| formula | symmetry | theory | result |
|---|---|---|---|
| FrPbF5 | Imma | r²SCAN | electron effective mass along a 0.66 m0; effective mass of electrons along the crystallographic c axis 0.98 m0; electron effective mass along [010] 1.0 m0 |
| KPaBr5 | C2/c | r²SCAN+rVV10 | effective mass of electrons along the crystallographic c axis 7.0 m0 |
| K2PbPuS4 | P2/m | r²SCAN+rVV10 | electron effective mass along [010] 3.3 m0; effective mass of electrons along the crystallographic c axis 14 m0 |
| C3H7MgNO7 | P2_12_12_1 | r²SCAN+rVV10 | effective mass of electrons along the crystallographic c axis 5.1 m0; electron effective mass along a 6.0 m0; electron effective mass along [010] 6.4 m0 |
| BaLaCuO3 | Cmcm | r²SCAN | electron effective mass along a 0.76 m0; effective mass of electrons along the crystallographic c axis 2.0 m0 |
| YZn3P3 | P6_3/mmc | r²SCAN | effective mass of electrons in the (001) plane 0.40 m0; effective mass of electrons along the crystallographic c axis 1.4 m0 |
| Sr2GaRhO5 | Cmc2_1 | r²SCAN | electron effective mass along [010] 0.45 m0; electron effective mass along a 2.6 m0; effective mass of electrons along the crystallographic c axis 3.7 m0 |
| FrK(ClO4)2 | R-3m | r²SCAN | effective mass of electrons in the (001) plane 0.54 m0; effective mass of electrons along the crystallographic c axis 0.52 m0 |
| AgSbBr4 | C2/c | r²SCAN+rVV10 | electron effective mass at 2° from c* 0.81 m0; conduction-band effective mass at 2° from the a axis 2.7 m0; electron effective mass along [010] 5.0 m0 |
| C14H11Br2Cu2N5 | P-1 | r²SCAN+rVV10 | m_e* at 11° from b 3.0 m0; electron effective mass at 11° from the normal to the bc plane 5.1 m0 |
| AgTeO4 | P-1 | r²SCAN | effective mass of electrons at an angle of 18° to the crystallographic c axis 2.0 m0; electron effective mass at 29° from the normal to the bc plane 4.2 m0; electron effective mass m_e* at 18° to [110] 9.8 m0 |
| PuSbCl6 | R-3 | r²SCAN+rVV10 | effective mass of electrons in the (001) plane 6.7 m0; effective mass of electrons along the crystallographic c axis 5.2 m0 |
| Ba2Ag2Te3 | C2/m | r²SCAN+rVV10 | electron effective mass along [010] 0.31 m0; electron effective mass m_e* at 13° to [101] 0.34 m0; electron effective mass m_e* at 2° to [10−1] 3.8 m0 |
| RbPrS2 | R-3m | r²SCAN+rVV10 | effective mass of electrons in the (001) plane 0.51 m0; effective mass of electrons along the crystallographic c axis 0.71 m0 |
| SrCaSmBiO6 | P-1 | r²SCAN | electron effective mass m_e* at 6° to [011] 0.58 m0; electron effective mass m_e* at 25° to [11−1] 0.59 m0; conduction-band effective mass at 19° from the a axis 0.79 m0 |
| Sc2Zr2O7 | C2/m | r²SCAN | electron effective mass at 20° from the normal to the bc plane 0.85 m0; effective mass of electrons at an angle of 20° to the crystallographic c axis 1.2 m0; electron effective mass along [010] 1.5 m0 |